Crystal	Symmetry	System	Method	E_vac − E_VBM [eV]	measured
MgGa2GeN4	I-42m	(100) slab, d_slab = 11.4 Å	HSE12	6.8	-
HfGeO4 (hafnium germanate)	P2_12_12	(001) slab, d_slab = 11.0 Å	DFT (r2SCAN)	4.4	-
CaPdSeO6	P312	(11-20) slab, d_slab = 7.5 Å	hybrid DFT (HSE06)	7.4	-
RbSbO2	C2/c	(001) slab, d_slab = 7.0 Å	DFT (r2SCAN)	4.5	-
Ca2AuO2Br	R-3m	(11-20) slab, d_slab = 7.5 Å	hybrid DFT (HSE06)	5.2	-
Rb2NaIrCl6	P-3m1	(11-20) slab, d_slab = 14.0 Å	HSEsol	6.4	-
SrZn2F6	P-31m	(11-20) surface, 5.3 Å film	HISS	10.3	-
HgSe	Pmmn	(100) surface, 10.8 Å film	DFT (LDA)	5.7	HgSe (F-43m): ionisation energy 5.8 eV (photoelectric threshold)